Computed values

r2SCAN meta-GGA gives the (10-10) surface of MgAu2Ga in P63/mmc a work function of 4.14 eV.

r2SCAN meta-GGA predicts that the (111) surface of PdSn in Pnma has a work function of 4.50 eV.

GGA-PBEsol predicts that the (101) surface plane of LaTiN2 in #129 has a work function of 2.50 eV.

r2SCAN meta-GGA gives the (100) surface plane of LuScAs2 in #141 a work function of 4.13 eV.

r2SCAN meta-GGA gives the (001) surface of Li2Pd2Cu in I4/mmm a work function of 2.80 eV.

r2SCAN meta-GGA gives the (001) surface plane of Pd2Cu in #139 a work function of 5.07 eV.

r2SCAN meta-GGA predicts that the (211) surface of Ir2Si in P4/nmm has a work function of 5.04 eV.

r2SCAN meta-GGA predicts that the (111) surface of LaNiPb3 in Cmmm (no spin) has a work function of 3.67 eV.

r2SCAN+rVV10 gives the (101) surface plane of RuOs2Te6 in #61 a work function of 4.79 eV.

r2SCAN+rVV10 gives the (10-12) surface of Ca3Mg2As3 in P63/mcm a work function of 3.57 eV.

DFT-LDA gives the (110) surface plane of YPdPt2 in #123 a work function of 4.59 eV.

r2SCAN meta-GGA gives the (101) surface of VTcSi4 in P21/m a work function of 4.53 eV.